HSE06 predicts that BaPd4BiP2 (P4/mmm) has a density of states within about 0.4 eV of the Fermi level of 0.473 states/eV per atom. r2SCAN predicts that Cs2RbTcO4 (I-42m) (remark: doubtful: the cell and its end members may not have kept one structure) has an energy of mixing from Cs3TcO4 and Rb3TcO4 in the I-42m structure of 16.61 meV/atom. r2SCAN+D4 gives S(Cl) in CsICl6 (R-3m) (1 in every 24 substituted) a net spin moment of the cell of 1 μB and a largest spin moment on one atom of 0.717 μB. PBEsol gives TiWAs2 (Pmc21) a density of states within about 0.4 eV of the Fermi level of 0.436 states/eV per atom. PBEsol predicts that Al(Pt) in PtCoFe6 (I4/mmm) (1 in every 4 substituted) has a lattice constant a of 5.726 Å, a lattice constant c of 5.718 Å, a mean distance from the doped site to its 8 nearest neighbours of 2.453 Å and a change in volume per atom of -1.263 %. r2SCAN gives the (111) surface of Sn2Ti6O (Fm-3m) (thickness t = 4.8 Å) a mean distance to the nearest neighbour of 2.259 Å, a distance between the film's outermost nuclei of 2.970 Å and a shortest distance between two atoms of 2.056 Å. vdW-DF3-opt1 predicts that Al(Ni) in Cu2Ni3Y (P6/mmm) (1 in every 18 substituted) has a density of states within about 0.4 eV of the Fermi level of 0.704 states/eV per atom. PBEsol gives a neutral Sn vacancy in Pd8AuSn6 (R-3) (30-atom cell, from the pure elements) a defect formation energy of 2.5 eV.